Simulation summary

| Compound | Symmetry | Theory | Result |
|---|---|---|---|
| TmRhAl | Pnma | r²SCAN | nearest neighbours (Rh–Al) 2.57 Å; nearest neighbours (Tm–Rh) 2.83 Å |
| K3PmBi2Se6 | C2/m | r2SCAN+rVV10 | nearest neighbours (Pm–Se) 2.95 Å; nearest neighbours (Bi–Se) 2.96 Å; nearest neighbours (K–Se) 3.27 Å |
| PaUTi₂O₈ | No. 1 | r2SCAN+U | nearest neighbours (Ti–O) 1.88 Å; nearest neighbours (Pa–O) 2.23 Å; nearest neighbours (U–O) 2.23 Å |
| Ag₃SeO₃F₃ | No. 146 | r²SCAN | nearest neighbours (Se–O) 1.69 Å; nearest neighbours (Se–F) 2.04 Å; nearest neighbours (Ag–O) 2.32 Å; nearest neighbours (Ag–F) 2.37 Å |
| HfNiCuAl | No. 164 | r²SCAN | nearest neighbours (Cu–Al) 2.47 Å; nearest neighbours (Ni–Al) 2.47 Å; nearest neighbours (Hf–Ni) 2.59 Å |
| K₂ScNpSe₄ | No. 10 | r2SCAN+rVV10 | nearest neighbours (Sc–Se) 2.76 Å; nearest neighbours (Np–Se) 2.92 Å; nearest neighbours (K–Se) 3.21 Å |
| Suzuki-type Na₆MnBr₈ | - | r2SCAN+U+rVV10 | nearest neighbours (Mn–Br) 2.73 Å; nearest neighbours (Na–Br) 2.93 Å |
| K₂Mn₂Br₇ | No. 2 | r2SCAN+U+rVV10 | nearest neighbours (Mn–Br) 2.47 Å; nearest neighbours (K–Br) 3.19 Å |
| RbNa₂YCl₆ | No. 146 | r2SCAN+rVV10 | nearest neighbours (Y–Cl) 2.65 Å; nearest neighbours (Na–Cl) 2.71 Å; nearest neighbours (Rb–Cl) 3.14 Å |
| CsLaSiO₄ | No. 11 | r²SCAN | nearest neighbours (Si–O) 1.62 Å; nearest neighbours (La–O) 2.43 Å; nearest neighbours (Cs–O) 3.10 Å |
| C₆H₁₅BrN₂O₄ | No. 4 | r2SCAN+rVV10 | nearest neighbours (H–N) 1.03 Å; nearest neighbours (C–H) 1.09 Å; nearest neighbours (H–O) 1.10 Å; nearest neighbours (C–O) 1.23 Å; nearest neighbours (H–Br) 2.31 Å |
| HfTiInAl | No. 99 | r²SCAN | nearest neighbours (Ti–Al) 2.81 Å; nearest neighbours (Hf–Al) 2.93 Å; nearest neighbours (In–In) 2.97 Å |